Simulation summary

compound  case  method  remark  result
polar orthorhombic (Pca21) Hf0.5Zr0.5O2  (101) film at +3% biaxial strain, one quasi-random Hf16Zr16O64 cell, single domain, axis 1 the long one and 3 along the polarization as counted from fluorite  r2SCAN  not checked against measurements; functionals disagree widely  piezoelectric tensor component e33 -3.50 C m⁻²
wurtzite GaN co-doped with Mg (8.33% of cation sites) and Nb (4.17% of cation sites)  single-domain, fully relaxed Ga42Mg4Nb2N48 supercell, one special quasi-random structure  PBEsol  not checked against measurements  piezoelectric tensor component e33 0.90 C m⁻²; piezoelectric tensor component e31 -0.42 C m⁻²; piezoelectric tensor component e15 -0.28 C m⁻²; e31,eff of a substrate-clamped thin film -0.69 C m⁻²
polar orthorhombic (Pca21) HfO2 with Te on 6.25% of the cation sites  stress-free, one quasi-random Hf30Te2O64 cell, single domain, axis 1 the long one and 3 along the polarization as counted from fluorite  r2SCAN  not checked against measurements  piezoelectric tensor component e33 -0.94 C m⁻²; piezoelectric tensor component e31 -1.84 C m⁻²; piezoelectric tensor component e32 -1.23 C m⁻²; piezoelectric tensor component e15 -0.31 C m⁻²; piezoelectric tensor component e24 0.61 C m⁻²
polar orthorhombic (Pca21) Hf0.5Zr0.5O2 with Ca on 6.25% of the cation sites and compensating vacancies on 3.12% of the O sites  (001) film at -2% biaxial strain, one quasi-random Hf15Zr15Ca2O62 cell, single domain, axis 1 the long one and 3 along the polarization as counted from fluorite  r²SCAN+rVV10  not checked against measurements  piezoelectric tensor component e33 -0.68 C m⁻²; piezoelectric tensor component e31 0.01 C m⁻²; piezoelectric tensor component e32 -1.79 C m⁻²; piezoelectric tensor component e15 0.10 C m⁻²; piezoelectric tensor component e24 0.72 C m⁻²
wurtzite GaN co-doped with Ca (4.17% of cation sites) and Ta (2.08% of cation sites)  single-domain, fully relaxed Ga45Ca2TaN48 supercell, one special quasi-random structure  PBEsol  not checked against measurements  piezoelectric tensor component e33 0.83 C m⁻²; piezoelectric tensor component e31 -0.42 C m⁻²; piezoelectric tensor component e15 -0.29 C m⁻²; e31,eff of a substrate-clamped thin film -0.66 C m⁻²
wurtzite AlN with B on 8.33% of the cation sites  (0001) film at +3% biaxial strain, one quasi-random Al44B4N48 cell, single domain  PBEsol  not checked against measurements  piezoelectric tensor component e33 2.28 C m⁻²; piezoelectric tensor component e31 -0.46 C m⁻²; piezoelectric tensor component e15 -0.05 C m⁻²; e31,eff of a substrate-clamped thin film -1.36 C m⁻²
wurtzite AlN co-doped with Zn (16.7% of cation sites) and Si (16.7% of cation sites)  (0001) film, εxx = εyy = -2%, single SQS cell (Al32Zn8Si8N48), single ferroelectric domain  r²SCAN+rVV10  not checked against measurements  piezoelectric tensor component e33 0.89 C m⁻²; piezoelectric tensor component e31 -0.67 C m⁻²; piezoelectric tensor component e15 -0.45 C m⁻²; e31,eff of a substrate-clamped thin film -0.89 C m⁻²
wurtzite GaN with Y on 33.3% of the cation sites  (0001) film at +1% biaxial strain, one quasi-random Ga32Y16N48 cell, single domain  r2SCAN  not checked against measurements  piezoelectric tensor component e33 1.98 C m⁻²; piezoelectric tensor component e31 -0.61 C m⁻²; piezoelectric tensor component e15 -0.28 C m⁻²; e31,eff of a substrate-clamped thin film -1.66 C m⁻²
wurtzite GaN with Mg on 33.3% of the cation sites and Nb on 16.7% of the cation sites  stress-free, one quasi-random Ga24Mg16Nb8N48 cell, single domain  HSE06  not checked against measurements  piezoelectric tensor component e33 1.60 C m⁻²; piezoelectric tensor component e31 -0.37 C m⁻²; piezoelectric tensor component e15 -0.17 C m⁻²; e31,eff of a substrate-clamped thin film -1.12 C m⁻²
wurtzite AlN co-doped with Mg (16.7% of cation sites) and Zr (16.7% of cation sites)  (0001) film, εxx = εyy = 0%, single SQS cell (Al32Mg8Zr8N48), single ferroelectric domain  r2SCAN  not checked against measurements  piezoelectric tensor component e33 2.29 C m⁻²; piezoelectric tensor component e31 -0.67 C m⁻²; piezoelectric tensor component e15 -0.29 C m⁻²; e31,eff of a substrate-clamped thin film -1.83 C m⁻²
wurtzite Al0.75Sc0.25N co-doped with Zn (2.08% of cation sites) and Zr (2.08% of cation sites)  single-domain, fully relaxed Al34Sc12ZrZnN48 supercell, one special quasi-random structure  PBEsol  not checked against measurements  piezoelectric tensor component e33 2.35 C m⁻²; piezoelectric tensor component e31 -0.73 C m⁻²; piezoelectric tensor component e15 -0.30 C m⁻²; e31,eff of a substrate-clamped thin film -2.09 C m⁻²
Mg-doped wurtzite AlN with 18.8% cation substitution and compensating N vacancies on 6.25% of N sites  single-domain, fully relaxed Al39Mg9N45 supercell, one special quasi-random structure  LDA  not checked against measurements  piezoelectric tensor component e33 2.04 C m⁻²; piezoelectric tensor component e31 -0.60 C m⁻²; piezoelectric tensor component e15 -0.35 C m⁻²; e31,eff of a substrate-clamped thin film -1.52 C m⁻²
oxygen-deficient ferroelectric o-phase ZrO2 (Pca2_1), uncompensated, O-site vacancy fraction 4.69%  unstressed Zr32O61 supercell, single-domain, long axis labelled 1, positive 3 along the polarization relative to the fluorite parent phase  r2SCAN  not checked against measurements  piezoelectric tensor component e33 -2.00 C m⁻²; piezoelectric tensor component e31 -1.59 C m⁻²; piezoelectric tensor component e32 -1.78 C m⁻²; piezoelectric tensor component e15 -0.25 C m⁻²; piezoelectric tensor component e24 0.70 C m⁻²
wurtzite GaN  (0001) film at 0% biaxial strain, single domain  PBEsol  not checked against measurements  piezoelectric tensor component e33 0.75 C m⁻²; piezoelectric tensor component e31 -0.43 C m⁻²; piezoelectric tensor component e15 -0.29 C m⁻²; e31,eff of a substrate-clamped thin film -0.61 C m⁻²
wurtzite Al0.67Sc0.33N containing 16.7 at.% boron relative to total cations  (0001) film, εxx = εyy = -2%, single SQS cell (Al24Sc16B8N48), single ferroelectric domain  r²SCAN+rVV10  not checked against measurements  piezoelectric tensor component e33 1.77 C m⁻²; piezoelectric tensor component e31 -0.71 C m⁻²; piezoelectric tensor component e15 -0.34 C m⁻²; e31,eff of a substrate-clamped thin film -1.62 C m⁻²
polar Pca2₁ phase of HfO2 with 6.25 cat.% Gd and compensating vacancies on 1.56% of O sites  film orientation (111), biaxial strain 0%, alloy model: one Hf30Gd2O63 SQS, domain state: single, tensor axes: 1 = long axis, 3 = P direction from the fluorite reference  PBEsol  not checked against measurements  piezoelectric tensor component e33 -1.27 C m⁻²; piezoelectric tensor component e31 -1.34 C m⁻²; piezoelectric tensor component e32 -1.36 C m⁻²; piezoelectric tensor component e15 -0.19 C m⁻²; piezoelectric tensor component e24 0.66 C m⁻²